Calculated properties

At the r²SCAN+rVV10 level, a Li-on-Pb substitution (Li$_\text{Pb}$) in rock-salt PbSe (Fm$\bar{3}$m, No. 225) shows a minimum Li–Se interatomic distance in charge state -1 of 2.93 Å and a distance of the Li atom from the lattice site, charge -1 of 0.04 Å.